Simulation summary

Cd$_{4}$SSe$_{2}$Te (space group Pm), ε_[010] = -0.75%, uniaxial by HSE06@PBE → computed smallest direct gap 0.919 eV
ZnAl2ZrN4 (space group Pm) by HSE06@PBE → computed smallest direct gap 3.819 eV
potassium hexachlorotellurate (space group Fm$\bar{3}$m) by GLLB-SC → computed smallest direct gap 3.828 eV
hafnia (space group P4$_{2}$/nmc), ε_[001] = -1%, uniaxial by DFT-PBE → computed smallest direct gap 4.662 eV; vs experiment: unstrained HfO2 (phase not stated): smallest direct gap = 5.9 eV
SnMgSe$_{2}$ (space group P4mm) by HSE06@PBE → computed smallest direct gap 1.250 eV
ZrSSe, sheet by DFT-PBEsol → computed smallest direct gap 1.098 eV
K2PbO3 (space group Cmc21) by vdW-DF-cx → computed smallest direct gap 1.193 eV
ordered Sn$_{0.0625}$Si$_{0.4375}$Ge$_{0.5}$ (space group Cm), (100)-plane biaxial strain: +2.4%, cell clamped out of plane by HSE06@PBE → computed smallest direct gap 0.543 eV
W4SSe6Te (space group Cm), -2.25% biaxial strain in the (100) plane by DFT-r2SCAN → computed smallest direct gap 1.333 eV
ordered AlAs$_{0.5}$P$_{0.5}$ (space group P$\bar{4}$m2), ε_[001] = -1.5%, uniaxial by DFT (LDA) → computed smallest direct gap 1.208 eV
MgPbZnS$_{3}$ (space group Imm2), external pressure of 4 GPa by PBE0@PBE → computed smallest direct gap 2.830 eV
ordered W$_{0.5}$Mo$_{0.5}$Se$_{2}$, free-standing 2D crystal, uniaxial strain of +1.5% in the sheet plane, transverse to the shortest primitive vector, no Poisson relaxation by HSE06@PBE → computed smallest direct gap 2.046 eV